Simulation summary

HSE06 run on Ag4In4Te7Se (space group P1) (remark: doubtful: it includes the strain energy of another functional's geometry) finished: AgInTe2–AgInSe2 mixing energy (P21 endmembers as reference) = 2.483 meV atom⁻¹